[r2SCAN+rVV10] freestanding (111)-oriented cubic fluorite CeO2 (Fm-3m) film 5 cation layers thick, 2 added O (peroxo) per side per 51 Å² cell (remark: the same calculation in HSE06 missed its lab check; the k-mesh can miss a band edge): E_vac − E_VBM(bulk) averaged over both surfaces = 7.46 eV
[DD-PBE0 on HSE06 geometries] monoclinic HfO2 (P21/c), La on Hf's site next to La on Hf's site, charge -1, spin 1/2, about C1 symmetry, nucleus: La with 7 O at 2.24 to 2.44 Å, part of the defect, 4.36 Å from the atom with the most spin (remark: this charge is never the stable one): Voronoi atomic spin population ρ = 0.002 electrons
[DFT-r2SCAN] Ru at the Σ5 symmetric tilt grain boundary with [001] tilt axis and (310) GB plane in bcc W, W substitutional site, 1.2 Å off the boundary plane, 1 solute/0.79 nm² (remark: this method missed its lab check): solute binding energy relative to a substitutional site in bulk W, negative if bound = -1.04 eV
[harmonic transition-state theory on rev-vdW-DF2] Rh(CH2CHCH2)(CO)2(ads) → Rh(CH2CHCH)(CO)2(ads) + H(ads) on Rh(111) at a CO precoverage of 7.9 nm⁻², 1.01 nm² surface supercell (remark: this method missed its lab check on clean surfaces' barriers; the barrier may be too high, as the path starts above the reactants' lowest state; the layer rearranges into a higher form than its reference, and a lower one may exist; may be too fast, as any rise to the separated fragments isn't counted): log10 k_f(200 °C) in s⁻¹ = 3.0, log10 k_f(300 °C) in s⁻¹ = 4.8, log10 k_f(400 °C) in s⁻¹ = 6.1, log₁₀ of the reaction probability per gas-surface collision at 300 °C, without blocking by the layer = 0.0
[DFT-PBEsol] single Sn adatom at a close-packed step on the Ta(110) surface (remark: the same calculation in r2SCAN+rVV10 missed its lab check on barriers): energy barrier for adatom hops across the upper terrace = 0.251 eV, diffusion barrier for hopping along the lower step edge = 0.389 eV, step-descent barrier by hopping, from the upper step edge = 0.897 eV, additional step-edge barrier for hopping down, taken as descent saddle energy minus terrace saddle energy = 0.588 eV, step-down diffusion barrier via atomic exchange, relative to the upper-edge site = 0.694 eV, saddle-point energy for step descent by exchange relative to the terrace-diffusion saddle point = 0.385 eV
[rev-vdW-DF2 on r2SCAN+rVV10 geometries] WO3 glass, one N2 molecule, in the limiting constriction of one cell, whose centre lies 3.27 Å from the nearest atom of the undistorted network, shortest contact 3.15 Å for N···O (remark: not checked against measurements; a learned potential made the glass; its cells are open ones, with large voids; the gas only turns or shifts at the saddle; a lower path may be missing; the top is approximate, as no saddle converged): E_TS − E_gas for permeation (TS: highest point of the easiest path through the glass, gas: free-gas reference state) = -0.14 eV, overall diffusion barrier along the optimal minimum-energy path (MEP) through the glass, referenced to the lowest-energy site = 0.12 eV
[RPBE ΔSCF on r2SCAN+rVV10 geometries] Ir(111), with a quarter layer of O in fcc hollows (2×2), C atom (bonded to H and 2 C, and to Ir of the surface) of intact adsorbed (1,3-cyclohexadiene)(methylcyclopentadienyl)iridium, coverage 0.98 per nm² (remark: not checked against measurements; partly dissociated, with a bond stretched by over 18%; a bond of the surface opens): core-level C 1s binding-energy shift (relative to C bonded to H, 2 C and Ir in gaseous Ir(MeCp)(chd), 1.42, 1.43 and 2.27 Å from its heavy neighbours, after adding the adsorbate-free surface's work function) = -1.12 eV
[harmonic transition-state theory on optB88-vdW//rev-vdW-DF2] reaction Sc(acac)3* → Sc(acac)2* + acac* on Al/Sc-terminated Al3Sc(111) precovered with 3.4 C2H5 per nm², 2.03 nm² cell, acac: acetylacetonate (remark: the same calculation in rev-vdW-DF2 missed its lab check on clean surfaces' barriers; the layer rearranges into a higher form than its reference, and a lower one may exist; DFT didn't follow the whole path; may be too fast, as any rise to the separated fragments isn't counted): log10 k_f(200 °C) in s⁻¹ = 4.5, log10 k_f(300 °C) in s⁻¹ = 6.1, log10 k_f(400 °C) in s⁻¹ = 7.2
[r2SCAN+rVV10] single Nb atom on freestanding 1T-SnS2 monolayer with one S vacancy in the top S layer, adsorption minimum, atom coming from beneath the sheet: atoms-in-molecules (AIM) charge on Nb = 1.50 e, local magnetic moment on the Nb atom from Hirshfeld partitioning = 0.64 Bohr magnetons, M_tot = 1 Bohr magnetons, shortest Nb–S distance d_min = 2.29 angstrom, shortest Nb–Sn distance d_min = 2.75 angstrom
[DFT-r2SCAN] the Σ3 (111)[1-10] symmetric tilt grain boundary in fluorite NiSi2, pulled along its normal at 0 K with the lateral lattice held, 30-site bicrystal 3.8 Å across at its narrowest with boundaries 16 Å apart, 450 eV cutoff: average transverse stress at the stress maximum along the load axis, positive in tension = 7.3 GPa, shear stress τ on the boundary plane at maximum σ_n = 0.0 GPa
[DFT-r2SCAN] Cu-for-Ni substitution at the CSL interface of NiAl(110) and WC-type TaN(0001) (Ta-terminated), solute on the most compressed Ni site, one per 1.51 nm², 13:20 cell match, 16.1° rotation, TaN strain 1.5% and -0.6% (remark: not checked against measurements; an idealized interface, with no sites tried inside the TaN): ΔE_seg from a substitutional site in bulk NiAl (negative = attractive) = 0.11 eV
[r2SCAN on r2SCAN+rVV10 geometries] clean (100) surface of TiN, Si atom (in CH3Cl2Si; bonded to C and 2 Cl, and to Ti of the surface) of reacted SiMeCl3 (split into CH3Cl2Si (on Ti) and Cl (on Ti)), at a coverage of 0.86/nm² (remark: other products may be lower): ground-state Bader charge of Si = 1.56 e, final-state partial charge on Si from Bader analysis, including the charge of the core hole = 0.99 e, number of electrons gained by the adsorbate on core-hole formation from Bader analysis, which overestimates the charge transfer = 0.77
[rev-vdW-DF2] reaction Ni(acac)* → Ni* + acac* on Ni/Si-terminated NiSi(010) (axes b < a < c), acac: acetylacetonate (remark: this method missed its lab check; the surface itself rearranges; no saddle was found on the path): activation energy along the proposed path, from the adsorbed reactant = 0.68 eV
[DD-PBE0 on HSE06 geometries] zinc-blende GaP, Si–N defect pair (Si_Ga–N_P), charge 0, spin 1/2, about Cs symmetry, nucleus: Ga with 4 P at 2.36 to 2.38 Å, 7.37 Å from the atom with the most spin, mean of 2 alike (remark: probably depends on the cell's size): Voronoi atomic spin population ρ = 0.016 electrons
[r2SCAN+rVV10] TiO2 glass, reaction Ti-O + CH3OH → Ti-OCH3 + H-O of one molecule with one Ti-O bond, for one 2.08 Å Ti–O bond chosen for its low-energy transition state, attacked Ti coordinated by 5 O, leaving O by 2 Ti, Ti–O–Ti angle 143° (remark: this method missed its lab check on reaction energies; a learned potential made the glass; other bonds change too; the search is unsure in glasses with a metal; the attacked bond doesn't fully break): reaction energy relative to the gas-phase molecule and the pristine glass (negative = exothermic) = -0.21 eV
[DFT-PBEsol] Cu (Fm-3m, no. 225), Pd impurity on the (111) surface, stepped (557) surface, no reconstruction, close-packed A steps, one topmost-layer Cu in the middle of the 12.4 Å wide terrace replaced by Pd every 7.6 Å along the step direction: perpendicular distance d_⊥ above the bulk-terminated terrace = 0.05 angstrom, closest Pd-Cu contact = 2.55 angstrom
[PBEsol ΔSCF on r2SCAN+rVV10 geometries] (101)-oriented α-cristobalite SiO2 with a single-silanol surface concentration of 4.9 × 10¹⁴ cm⁻², O atom (in HORu; bonded to H and Ru; accepting an H bond from O) of the adsorbed product of the step O-Ru(C5H5)* + H2O + H2O → O-Ru(OH)* + CpH + H2O (earlier: RuCp2 binds at O-H and loses Cp as CpH), at a coverage of 0.61/nm² (remark: not checked against measurements; the product may have lower forms): O 1s XPS peak shift in binding energy, referenced to O with 2 bonded H neighbours in H2O vapour = -2.81 eV
[RPBE//rev-vdW-DF2] reaction Al(N(CH3)2)Cl* → Al(N(CH3)2)* + Cl* on Al/Cu-terminated θ-CuAl2(101): activation energy from the adsorbed reactant = 0.86 eV
[DFT-PBEsol] polar orthorhombic (Pca21) HfO2 with Be on 3.12% of the cation sites and compensating vacancies on 1.56% of the O sites, (111) film, 0% biaxial strain, one Hf31BeO63 SQS, lowest-barrier unconstrained switching path found, 32 f.u. (remark: not checked against measurements): activation barrier for ferroelectric switching = 42.1 meV per formula unit
[RPBE on r2SCAN geometries] tantalum nitride (Ta2N) (P-31m, no. 162), Ca dopant on a Ta site (Ca_Ta) (remark: not checked against measurements): solution energy of Ca relative to bulk Ca and bulk Ta = 1.55 eV
[r2SCAN on HSE06 geometries] baddeleyite (ZrO2), Y–Nb defect pair (Y_Zr–Nb_Zr), charge +1, spin 1/2, about C1 symmetry, nucleus: Y with 7 O at 2.18 to 2.36 Å, part of the defect, 2.36 Å from the atom with the most spin: Voronoi atomic spin population ρ = -0.005 electrons
[HSE06 on r2SCAN geometries] non-crystalline In–Ga–Zn oxide with [In]:[Ga]:[Zn] = 10:1:1, In atom (bonded to 6 O at 2.10 to 2.33 Å), defect-free, melt-quenched sample 6 (remark: such values missed their lab check, which had only other elements; a learned potential made the glass): QCC C_Q for In-115 = -244 MHz
[r2SCAN+rVV10] Ti(0001) with 0.8 Br per nm² on its terrace, etch step *TiBr + *Br → TiBr2(g) (the Ti is an adatom, and takes Br from the terrace), 1.19 nm² cell (remark: not checked against measurements; a higher saddle may lie on the way; a lower path may exist; other bonds change too; r2SCAN+rVV10's magnetism here may be an artefact): kinetic barrier = 0.06 eV, reverse barrier from the adsorbed products = 0.06 eV
[DFT-r2SCAN] amorphous InGaZnO4, O atom (bonded to 3 In; 3.32 Å from the defect) at an O vacancy with one H 2.3 Å away (charge -1; as H on metal; the missing O was bonded to 3 In and 1 Ga; the metals nearest to the vacant site are In at 1.9 Å, In at 1.9 Å, Ga at 2.1 Å, In at 2.6 Å and Ga at 3.6 Å) (remark: such values missed their lab check; a learned potential made the glass; it may ionize in a larger cell; metals trap two of the electrons, and in HSE06 such forms are almost never as stable as charge +1): ¹⁷O NMR quadrupolar coupling parameter C_Q = 4.68 MHz, η_Q = 0.71
[r2SCAN on r2SCAN+rVV10 geometries] a free-standing (001) film of 6 cation layers cut from polar orthorhombic (Pca21) Hf0.5Zr0.5O2, polar axis c, Hf and Zr in alternate planes, 1×2 cell, with 2 × (OH⁻ added on the positive face and H⁺ added on the negative face), doped with 1 Ca for Hf and 1 O vacancy per 53 Å² cell, dopants in the outermost cation layer at the polarization's negative face (remark: not checked against measurements): Ca solution energy with rock-salt CaO as the Ca source and monoclinic HfO2 as the sink = -0.972 eV per Ca
[DFT-HSE06] Ga at the Si site near the SiO2-on-GaN polar-face interfaces, GaN(0001)/a-SiO2, Ga face, interface 1, 3.5 Å into a-SiO2, site coordinated by 4 O (remark: one site in one model; this method missed its lab check): vertical trap level above E_V of GaN, charge state 0 → -1 = 2.04 eV, energy gained by relaxing the defect in charge state -1 from the geometry of charge state 0 = 1.51 eV, offset ΔQ of the potential energy minima in the configuration coordinate diagram, 0/-1 = 3.2 amu^½ Å
[r2SCAN+rVV10] clean Si(001)-(2×1) terminated by a layer of P, neutral Sb atom on Si's site, 2.36 nm² surface cell (remark: a carrier lies partly on the slab's underside; a state is metallic, and so sensitive to the k-mesh): Hirshfeld charge of the Sb atom (in the fourth atomic layer (between the dimer rows)) = 0.15 e, Hirshfeld charge of the Sb atom (in the sixth atomic layer) = 0.14 e, Hirshfeld charge of the Sb atom (in the ninth atomic layer) = 0.14 e
[RPBE//rev-vdW-DF2] WO2Cl2 adsorbed on Si-terminated tetragonal WSi2(112) precovered with 18.5 W per nm², 1.24 nm² cell (remark: the same calculation in rev-vdW-DF2 missed its lab check on clean surfaces; the surface itself rearranges; an adsorbed state may be short-lived; it may split as it lands; the layer is metastable): adsorption energy E_ads (negative = bound) = -6.25 eV
[B3LYP-D4/C-PCM] third transition state in the aqueous cleavage of the Si-Si bond of SiHF-Si on an edge of a ten-atom cage cut from silicon and capped with H, as on a (100) face (a cluster model of silicon) by water (helped by NH3), 3 further explicit waters, etchant at 1 mol/L, associative path; at this point: H transfer: Si–Si(leaving group) distance = 4.154 angstrom, imaginary frequency (absolute value) = 952 cm-1
[RPBE on r2SCAN+rVV10 geometries] t-PbZr0.5Ti0.5O3(001) (space group P4mm) between TiC(001) electrodes in short circuit, 16 cation planes thick, ending in (Zr,Ti)O2 below and PbO above, ordered alloy, rock-salt TiC strained to fit the film, abrupt single-domain model, at the bottom electrode (remark: the same calculation in r2SCAN+rVV10 missed its lab check; the electrode is strained by up to 7.7%; carriers spilled into the film in r2SCAN+rVV10, so barriers and fields reflect a pinned band edge, not the interface; includes any change in the interface's bonding): electron barrier change ΔΦ_n upon polarization switching (away from the electrode minus toward it) = 0.94 eV
[PW6B95-D3(BJ)//ωB97X-D3(BJ)] metathesis reaction AlH(C2H5)(CH3) + Zn(C2H5)2 → AlH(C2H5)2 + Zn(C2H5)(CH3) in the gas phase (remark: not checked against measurements): enthalpy change from reactants to products at 298 K = -2.3 kJ/mol
[HSE06 + transition-state theory with a kT/h prefactor] near-interface oxygen vacancy in a-HfO2/a-SiO2, structural model 2, 0.6 Å into the amorphous SiO2 from interface 1, total charge 0, reaction: the O vacancy + H2 → 2 H on its cations (remark: one path at one site in one model; the bonds that change differ from those named; not checked against measurements): log10 of the ZPE-corrected forward rate constant in s⁻¹ at 125 °C = -15.3, log10 of the ZPE-corrected forward rate constant in s⁻¹ at 400 °C = -3.5, base-10 logarithm of the reverse rate constant (s⁻¹) including zero-point energy at 125 °C = -18.5, base-10 logarithm of the reverse rate constant (s⁻¹) including zero-point energy at 400 °C = -5.5